Simulation summary

Calculations on Mg at the Rh(111)/β-Si<sub>3</sub>N<sub>4</sub>(0001) coincidence interface (substituting on the most compressed Rh site, one solute atom per 1.56 nm², matched at 25:3 surface cells, rotated by 30°, Si3N4 strained by 2% and 2%) with DFT-r2SCAN (remark: not checked against measurements; an idealized interface, with no sites tried inside the Si3N4) yield a segregation energy from a substitutional site in bulk Rh (negative if bound) of 0.01 eV.
Calculations on germanium at the Σ5 (310)[001] symmetric tilt grain boundary in fcc rhodium (one solute atom per 0.91 nm²) with DFT-PBEsol (remark: the same calculation in r2SCAN missed its lab check) yield a segregation energy from a substitutional site in bulk Rh (negative if bound) (most stable site) of -0.67 eV.
Calculations on Ta at the coincidence interface of Rh(111) with Ta-terminated WC-type TaN(0001) (substituting on the most compressed Rh site, one solute atom per 1.00 nm², matched at 16:13 surface cells, rotated by 13.9°, TaN strained by 1.5% and 1.5%) with DFT-r2SCAN (remark: not checked against measurements; an idealized interface, with no sites tried inside the TaN) yield a segregation energy from a substitutional site in bulk Rh (negative if bound) of 0.37 eV.